Calculated properties

Bi2 Cd1 Sn1 in P4/mmm by PBEsol => formation enthalpy 0.1 eV atom⁻¹
Br6 Li2 Ti1 in P-31m by vdW-DF-C09 => formation enthalpy -1.9 eV atom⁻¹
Ge3 Lu1 in Cmcm by PBEsol => formation enthalpy -0.5 eV atom⁻¹
SnGeS2 in R-3m by r²SCAN => formation enthalpy -0.3 eV atom⁻¹